compound; case; theory; remark; initial-state O 1s binding energy relative to the average for oxygen in the defect-free film [eV]; defect-induced initial-state shift in the O 1s binding energy of the same atom [eV]
glassy InGaZnO4; "O atom (neighbours Ga at 1.78 Å (which has 4 O), In at 2.07 Å (6 O), In at 2.36 Å (6 O); 2.98 Å from the defect) at an O vacancy holding two H (charge 0; as two H on metals; the missing O was bonded to 2 In and 1 Zn; nearest metals In at 2.0 Å, In at 2.4 Å, Zn at 3.2 Å, Ga at 3.3 Å and Ga at 3.6 Å)"; r2SCAN; "not checked against measurements; a learned potential made the glass; with the core hole its sign may differ"; -0.45; -0.52